Nb5Ir (Cmmm) | DFT-r2SCAN (remark: without LO-TO splitting) | highest Γ-point phonon frequency: 253 cm-1